First-principles data

Crystal  Space group  Case  Method  Remark  Result
Sn3GeSi12  Cm  neutral Sn antisite on the Si site (site 11 of 12), 32-atom cell, from the pure elements  DFT (LDA)  doubtful: it includes the strain energy of another functional's geometry  ΔEf 0.00 eV
beta-FeB4O7  -  substitutional Cu on the Fe site, 1 in 4  DFT-PBEsol  -  near-Fermi-level density of states (DOS, window half-width ≈ 0.4 eV) 0.222 states/eV per atom; spin polarisation in the vicinity of the Fermi level -99.20 %; total spin moment per cell 13 μB; largest on-site spin moment 3.537 μB